According to hybrid DFT (HSE06), Be_Al–V_Al in wurtzite aluminium nitride (charge -1, spin 3/2, about Cs symmetry, nucleus: N with 3 Al at 1.87 Å, 3.44 Å from the atom with the most spin) (remark: a state with opposed spins is lower; the ground state is unsure) has an a_iso(¹⁴N) of 9.97 MHz, a ¹⁴N anisotropic hyperfine constant b (A∥ = a + 2b) of 11.7 MHz, a ¹⁴N quadrupole coupling constant e²qQ/h of 5.20 MHz, a quadrupolar asymmetry parameter ηQ of 0.03, a net spin within the atom's Voronoi cell of 0.772 electrons and a s-projected spin magnetization within the atom's PAW sphere of 0.020 electrons.

At the r²SCAN on HSE06 geometries level, Al_B–V_N in h-boron nitride (P6_3/mmc) (at the measured lattice, charge 0, spin 1/2, about C2 symmetry, nucleus: N with 3 B at 1.43 to 1.46 Å, 1.43 Å from the atom with the most spin, mean of 2 alike) (remark: in a test radical the isotropic part was over 25% off the all-electron value) shows an a_iso(¹⁴N) of 2.16 MHz and a ¹⁴N anisotropic hyperfine constant b (A∥ = a + 2b) of 0.88 MHz.